1. AuRuF6 (gold ruthenium fluoride) (space group R-3, rhombohedral), (11-20) slab, F-terminated, with F, F and AuRu beneath, from the bulk band edges: HSE06 EA 7.62 eV
2. ordered In0.25Al0.75N (space group Cm, monoclinic), (001) slab, Al-terminated, with N and N beneath, from the bulk band edges: r²SCAN EA 2.75 eV
3. C12H6Li2O4 (space group P21/c), (001) surface, ending in H over O, from the bulk band edges: HSE06 EA 2.94 eV
4. delafossite CuAlO2 (space group R-3m), (11-20) surface, ending in CuAlO2 over CuAlO2, from the bulk band edges: r²SCAN EA 2.41 eV
5. high-temperature Ru2Ge3, (100) slab, terminated by a half layer of Ge, with Ge and 2 Ru beneath, from the bulk band edges: r²SCAN EA 4.09 eV
6. RbLi6(BO3)2F (space group Pnma, orthorhombic), (031) slab, terminated by 2 Li, with Rb beneath, from the bulk band edges: HSE06 EA -0.35 eV
7. CaCo(CO3)2 (space group R-3, rhombohedral), (10-14) slab, O-terminated, with O and C beneath, from the bulk band edges: r2SCAN+U EA 2.80 eV
8. Cs3CdCl5 (cesium cadmium chloride) (space group I4/mcm, tetragonal), (110) slab, CsCl2-terminated, with Cs2Cd2Cl4 beneath, from the bulk band edges: HSE06 EA 1.68 eV
9. BaMo2O2(P2O7)2 (space group P21/c), (001) surface, ending in O (out of MoO2) over half a plane of O, half a plane of O2P2, half a plane of O, MoO (out of MoO2) and OP, from the bulk band edges: HSE06 EA 4.81 eV
10. Li4Ca2MgSi2N6 (space group C2/m, monoclinic), (001) slab, Li2Si-terminated, with N beneath, from the bulk band edges: r²SCAN EA -0.19 eV
11. Ag2MgSnSe4 (space group I-42m), (001) surface, ending in half a plane of Ag over 2 Se, from the bulk band edges: r2SCAN+rVV10 EA 4.81 eV
12. K2CdSb(SH)S3 (space group P-1, triclinic), (010) slab, K-terminated, with K and S beneath, from the bulk band edges: r2SCAN+rVV10 EA 1.51 eV
13. LaMoO4 (lanthanum molybdenum oxide) (space group Cmcm, orthorhombic), (100) slab, terminated by a half layer of LaMoO4, with LaMoO4 beneath, from the bulk band edges: r2SCAN+U EA 3.42 eV
14. TiVO4 (space group C2/m), (010) surface, ending in TiVO4 over TiVO4, from the bulk band edges: HSE06 EA 4.22 eV
15. SI2O6 (space group C2/c, monoclinic), (001) slab, O-terminated, with 2 O beneath, from the bulk band edges: HSE06 EA 4.93 eV
16. MgInAlF6 (space group P312), (0001) surface, ending in half a plane of In over 3 F, from the bulk band edges: r²SCAN EA 2.03 eV